* a-SiO<sub>2</sub> (4.1 OH/nm²), band of the symmetric C-H stretch of CH3 bonded to N (one mode per cell) at the reacting site after the step (O)2Hf(NEtMe)2* + H2O → (O)2Hf(NEtMe)(OH)* + HNEtMe (earlier: Hf(NEtMe)4 binds at O-H and loses NEtMe as HNEtMe, then the grafted group loses NEtMe as HNEtMe to another O-H), in-plane cell area of 1.5 nm²: DFT (PBEsol) (remark: one small patch, and a learned potential made the glass; the product may have lower forms) mean internuclear distance r of the bonds taking part in the stretch 1.109 angstrom
* otherwise H-covered Si(110), band of the P-H stretch of PH2 bonded to Ge (2 modes per cell) at the reacting site after the step PH3(g) → PH2* + H* (at two bonded surface atoms (bare Ge and bare Ge)), 1.3 nm² cell: rev-vdW-DF2 (remark: the product may have lower forms) mean internuclear distance r of the bonds taking part in the stretch 1.432 angstrom